formula  case  functional  mixing energy relative to isostructural HfSnSe4 and ZrSnSe4 sheets [meV per atom]
ordered Hf0.75Zr0.25SnSe4  sheet  PET-MAD-S 1.6 (machine-learned potential)  -0.303